DFT results

According to DFT-HSE06, F-doped amorphous In-Zn-O (one F_O, In:Zn = 5:1) (at an O site originally bonded to Zn at 1.87 Å, Zn at 1.91 Å, In at 2.03 Å, Fermi level at the conduction band minimum, against ½F2 and ½O2) (remark: a learned potential made the glass; not checked against measurements; one site in one model; includes a lasting rearrangement of the glass) has a defect formation energy E^f[X^q] for q = -1 of 0.96 eV.